The (010) surface of ScTi$_{2}$N$_{3}$ (Immm) (film thickness 4.3 Å) was studied in r2SCAN, where its density of states within about 0.2 eV of the Fermi level equals 0.506 states/eV per atom.

Bi substituting for Sn (site 2 of 2) in CdSn3Se4 (P4/mmm) (1 in 12) was studied in r2SCAN, where its density of states within about 0.4 eV of the Fermi level equals 0.175 states/eV per atom.